Computed values

- TaW$_3$Se$_8$ in Pmm2, Se-site Bi (site 2 of 4), 12.5% Bi-doped: rev-vdW-DF2 density of states within about 0.4 eV of the Fermi level 0.251 states/eV per atom
- C15 HfNi$_2$: DFT (PBEsol) density of states within about 0.4 eV of the Fermi level 0.745 states/eV per atom
- SnPtS2Te2 in P2/m, Br substituting for Te, 25% Br: r2SCAN+rVV10 density of states within about 0.4 eV of the Fermi level 0.296 states/eV per atom
- GaAl in C2/m, neutral vacant Ga site, simulation box of 36 atoms: DFT (PBE) density of states within about 0.4 eV of the Fermi level 0.397 states/eV per atom